First-principles data

Crystal	Case	Method	Remark	Classical electron trapping barrier from configuration-coordinate potential energy curves, defect charge 0 before capture [eV]	Classical activation energy for hole capture at charge -1, from the CC diagram [eV]
GaN (gallium mononitride)	Cu_Ga center, spin state with total moment 2 μB for defect charge 0 and 1 μB for defect charge -1	hybrid DFT (HSE06)	the carrier changes its orbital on the way; from an extrapolated curve; such barriers missed their lab check, and real ones can be far lower	1.74	0.23